{"formula": "AlOBr", "sg": "Pca21, orthorhombic", "xc": "r²SCAN+rVV10", "hole density of states mass [m_e]": 2.6, "effective density of valence states at 300 K [per cm³]": 1.1e+20, "distance to the next valence band [eV]": 0.00}
{"formula": "Ba3Sc2Cr2As2O5", "sg": "I4/mmm, tetragonal", "xc": "DFT-r2SCAN", "bulk modulus [GPa]": 85}